First-principles data

Crystal, Space group, System, Theory, WF [eV], expt.
Ta4N5 (tantalum nitride), "I4/m, tetragonal", "(100) slab, 13.6 Å film", PBEsol, 3.15, -
Sr2RhZn intermetallic, "R3m, rhombohedral", "(11-20) slab, 6.5 Å film", HSE06, 2.99, -
MnIr3 intermetallic, "Pm-3m, cubic", "(111) slab, 4.4 Å film", r2SCAN+rVV10, 4.94, -
CaMgZn2Al intermetallic, "I-4m2, tetragonal", "(100) slab, 12.6 Å film", PBEsol, 3.69, -
TiMoSi (titanium molybdenum silicide), "P-62m, hexagonal", "(10-10) slab, 17.8 Å film", r²SCAN, 4.26, -
Nb2WMo8 intermetallic, "C2/m, monoclinic", "(110) slab, 9.3 Å film", PBEsol, 3.82, -
Mg3RhAg2 intermetallic, "P4/mmm, tetragonal", "(101) slab, 9.1 Å film", r²SCAN, 3.75, -
Mg3ZnAl3Ge2 (magnesium zinc aluminum germanide), "P-62m, hexagonal", "(10-10) slab, 11.7 Å film", HSE06, 3.68, -
Al, Fm-3m, "(001) surface, 12.0 Å film", PBEsol, 4.29, "work function = 4.41 eV (fcc, (001) face)"
NbCoSi, P4/nmm, "(001) surface, 12.3 Å film", r2SCAN+rVV10, 3.39, -
CaAu2In2 intermetallic, "I4/mmm, tetragonal", "(100) slab, 6.5 Å film", HISS, 3.82, -
YScAgCu intermetallic, "P4mm, tetragonal", "(110) slab, 7.2 Å film", HSEsol, 3.34, -
Ti3In2, -, "(10-11) film, about 8 Å thick ({411} on the underlying cubic axes), with Cd for the outermost In", PBEsol, 4.12, -
TiMo2 intermetallic, "I4/mmm, tetragonal", "(110) slab, 6.6 Å film", r²SCAN, 4.64, -
β-PtAl(110) surface, -, 10.8 Å film, PBEsol, 4.85, -
Ta3Mo5, I4/mmm, "(100) surface, 11.2 Å film", PBEsol, 4.63, -